DFT results

## bare TiN(100) versus amorphous Si3N4 with 4.3 NH2 and 4.3 NH per nm², initial uptake of TiCl4 after the inhibitor acetylacetone (enol) (100 Pa; a layer with a one-molecule gap in each cell wherever it stays), precursor at 10 Pa
transition-state theory on optB88-vdW//r²SCAN+rVV10 (no better than guessing on published processes) results
remark: r2SCAN+rVV10 missed its lab check on sticking probabilities; first steps on ideal surfaces, not a film's selectivity; one patch of a glass that a learned potential made; the slab has a lower form; this approach missed its lab check on selectivity; uptake on TiN(100) is rough
decades of uptake selectivity, TiN(100) over Si₃N₄, at 150 °C: 16.4
decades of uptake selectivity, TiN(100) over Si₃N₄, at 250 °C: 14.3
decades of uptake selectivity, TiN(100) over Si₃N₄, at 350 °C: 12.8